DFT results

When BaAgAl2 (space group R-3m) is calculated with PBEsol, the density of electronic states g(E) within roughly 0.2 eV on either side of the Fermi level is 0.808 states/eV per atom, the mean Fermi velocity ⟨vF⟩ is 4.060 10⁵ m/s, the polycrystalline shear modulus in the Voigt-Reuss-Hill approximation is 26.14 GPa, the Young's modulus (Voigt–Reuss–Hill average) is 65.89 GPa, the C11 is 107.0 GPa and the C12 is 34.43 GPa.
We ran LDA on RuIr3 (space group Pm-3m) and found that its cell volume per atom is 13.8 Å^3/atom.
We ran SCAN on Y2S2Se (space group Immm) and found that its calculated direct band gap is 2.620 eV.
When CaAg5Mg (space group I-4m2) is calculated with HSE12s, the calculated energy band gap is 0.00 eV.
We ran r2SCAN on Na2Rh (space group Fm-3m) (at 3 GPa) and found that its total magnetic moment per atom is 0.00 Bohr magnetons per atom.
We ran DD-RSH-CAM on MgZn7S6Se2 (space group P3m1) and found that its calculated energy band gap is 3.45 eV.
We ran Stillinger-Weber (force field) on Zn2Hg4Se5Te (space group P3m1) ((10-10)-plane biaxial strain: +2%) and found that its cell volume per atom is 27.5 Å^3/atom.
When YNiSb (space group P63/mmc) is calculated with r2SCAN (remark: without LO-TO splitting), the highest Γ-point phonon frequency is 245 cm^-1.